DFT results

According to DFT-r2SCAN, Sc2Pd3Ga2 (C2/m) has a wavelength (dip in reflectance) of 460 nm and a reflectance (dip in reflectance) of 43 %.